| compound | space group | system | method | remark | result |
|---|---|---|---|---|---|
| a-HfO2/a-InGaZn4O7 stack | - | Hf atom (bonded to 5 O at 1.98 to 2.11 Å; 3.2 Å from the defect's centre; 1.0 Å into the amorphous HfO2 from the interface) at an O vacancy with added 2 H (charge +2; 1.4 Å into the amorphous InGaZn4O7 from the interface) in a stack | r²SCAN ΔSCF on HSE06 geometries | atoms' shifts narrowly missed their lab check; one small model of the interface; includes a wider rearrangement of the stack; atoms move off their sites; the frozen core made Hf's shifts 21% too large in test molecules | core-level Hf 4f binding-energy shift (relative to the mean line inside the amorphous HfO2 without the defect) 0.06 eV |
| amorphous indium gallium zinc oxide with an atomic ratio of In:Ga:Zn = 3:1:2 | - | metal with a share of the trapped electrons at an O vacancy holding one H (charge -1; with two electrons trapped on metals) | HSE06 ΔSCF on r²SCAN geometries | not checked against measurements; a learned potential made the glass; most sites may ionize in a larger cell; some sites aren't minima in HSE06; some sites include a lasting rearrangement of the glass; most sites are probably less stable than at charge +1 | scatter (1σ) of the core-level In 3d binding-energy shift (over 28 sites where that is In) 0.34 eV |
| the transition state of the gas-phase protolysis RuOF4 + HI → RuOF3I + HF | - | singlet path | ωB97X-D3(BJ) | - | Ru-F distance (breaking bond) 1.97 Å; Ru-F Mayer bond order (breaking bond) 0.59; H-I distance (breaking bond) 1.68 Å; H-I Mayer bond order (breaking bond) 0.79; Ru-I distance (forming bond) 2.78 Å; Ru-I Mayer bond order (forming bond) 0.71 |
| cristobalite-like GeSe2 | I-42d | interstitial Mn | HSE06 | a lower state may be missing; a further charge may be stable; this method missed its lab check | highest stable charge 2 e; lowest stable charge -2 e |
| amorphous Ga-Zn-O with Ga:Zn = 1:1 | - | O atom (bonded to 1 Ga and 3 Zn; to 1 Ga and 2 Zn without the defect; 2.70 Å from the defect) at interstitial H (charge -1; as H on metal; nearest metals Zn at 1.6 Å, Zn at 1.8 Å, Ga at 2.9 Å, Zn at 3.2 Å and Zn at 3.3 Å) | r2SCAN | not checked against measurements; a learned potential made the glass; usually not the lowest form at this charge; without the cell's charged background, about 0.2 eV higher per unit of positive charge; with the core hole its sign may differ | initial-state O 1s binding-energy shift (relative to its element's mean in the defect-free film) 0.12 eV; initial-state O 1s binding-energy shift (relative to the same atom without the defect) 0.40 eV |
| chlorinated rutile TiO2(110), with 2.6 terminal Cl and 2.6 bridging Cl per nm² | - | C atom (bonded to 3 H and C) of intact adsorbed EtOH, coverage 0.87 per nm² | r²SCAN ΔSCF on r²SCAN+rVV10 geometries | not checked against measurements | core-level C 1s binding-energy shift (relative to C bonded to 3 H and C in gaseous EtOH) 0.08 eV; initial-state part of the C 1s shift (relative to C bonded to 3 H and C in gaseous EtOH) 1.41 eV; final-state (screening) part of the C 1s shift (relative to C bonded to 3 H and C in gaseous EtOH) -1.33 eV |
| bare Si(100) in the p(2×2) buckled-dimer reconstruction | - | surface Si atom (bonded to 3 Si, and to N of the adsorbate; 0.3 Å below the adsorbate-free surface's top heavy atom) beside intact adsorbed SiH2(NHtBu)2, coverage 0.42 per nm² | r²SCAN on r²SCAN+rVV10 geometries | at best metastable, as a reacted form is lower | Bader charge of Si (ground state) 0.37 e; Bader charge of Si (with the core hole, counting its charge) -0.50 e |
| Ge atom occupying an Ti site in amorphous Ti42Si8N50 | - | mean over sites | RPBE on r²SCAN geometries | not checked against measurements; a learned potential made the glass; other atoms move most in some hops; some hops don't start from their lowest state; sites were chosen for an easy hop of the host's atom | barrier to hop into a neighbouring Ti vacancy 0.52 eV; activation energy of the vacancy hop relative to Ti's own (barrier difference less binding) -0.76 eV |
| hexagonal lanthanum oxide | - | Zr–Hf complex (ZrLa–HfLa), charge +1, spin 1/2, about Cs symmetry, nucleus: La with 7 O at 2.38 to 2.89 Å, 3.49 Å from the atom with the most spin, mean of 2 alike | HSE06 | this charge is never the stable one; the isotropic part lacks core polarization | principal ¹³⁹La hyperfine value (smallest in size) 14.4 MHz; principal ¹³⁹La hyperfine value (middle in size) 15.5 MHz; principal ¹³⁹La hyperfine value (largest in size) 32.4 MHz |
| boron nitride (BN) | F-43m, no. 216 | Zn incorporated on the B sublattice, charge +1, spin 1, about C3v symmetry, nucleus: B with 4 N at 1.52 to 1.57 Å, 1.52 Å from the atom with the most spin, mean of 3 alike | DD-PBE0 on HSE06 geometries | - | isotropic ¹¹B hyperfine coupling a -6.50 MHz; axial ¹¹B hyperfine coupling b (A∥ = a + 2b) 0.52 MHz; quadrupole coupling eQVzz/h of ¹¹B -0.24 MHz; net spin on the atom (in its Voronoi cell) -0.005 electrons |
| regular Si atom (as a self-trapping site) near the interface of SiO2 on Si(001) | - | 2.3 Å into the amorphous SiO2 from interface 2, at a site bonded to 4 O, Fermi level at the VBM of Si | HISS | one site in one model; not checked against measurements | formation energy from the neutral site as built (charge 0) 0.00 eV |
| dissociation of adsorbed HCHO into adsorbed CH2 and O on CO-precovered Ir(111) (7.8 CO per nm²) | - | 1.03 nm² cell | rev-vdW-DF2 | this method missed its lab check on clean surfaces' barriers; the layer rearranges into a higher form than its reference, and a lower one may exist | activation barrier from the adsorbed reactant 1.11 eV; reverse activation barrier from the separately adsorbed products 1.01 eV; energy of the transition state relative to the gas-phase reactant 0.41 eV; energy of the transition state less that on the clean surface, both relative to the gas 0.51 eV |
| zinc-blende CdTe | F-43m | Ru on Cd's site, net spin 3 μB at charge +1 and 4 μB at charge 0, in a metastable form at charge +1 | HISS | a lower electronic state was found; one charge would lose its carrier to a band; such barriers missed their lab check, and real ones can be far lower | classical capture barrier from the configuration-coordinate curves (electron capture at charge +1) 1.54 eV |
| amorphous In-Ga oxide (In:Ga = 1:5) | - | O atom (neighbours Ga at 1.84 Å (which has 4 O), Ga at 1.84 Å (4 O), In at 2.26 Å (6 O)), defect-free, quenched sample 3 | r2SCAN | not checked against measurements; a learned potential made the glass | initial-state O 1s binding-energy shift (relative to its element's mean in the defect-free film) -0.06 eV |
| bare monoclinic ZrO2(001) | - | etch step *ZrBr2 + HBr(g) → *ZrBr2-Br + H (on 1 O), where Br is shared with Zr (HBr splitting its H-Br bond; once the site has reacted with 2 HBr), 1.07 nm² cell | HSE06-D3(BJ)//r²SCAN+rVV10 | not checked against measurements; a barrierless path may exist; the molecule first splits at other atoms; the product isn't quite the equation's; the saddle may be that of another motion; the surface is metastable, as it has a lower form | reverse barrier (from an intermediate) 0.36 eV |
| sulfur-substituted monoclinic Hf0.5Zr0.5O2, space group P21/c, with S on 1.56% of anion sites | - | stress-free, one quasi-random Hf16Zr16O63S cell | r²SCAN+rVV10 | - | mean Bader charge of Hf 2.71 e; mean Bader charge of Zr 2.68 e; mean Bader charge of O -1.35 e; mean Bader charge of S -1.16 e |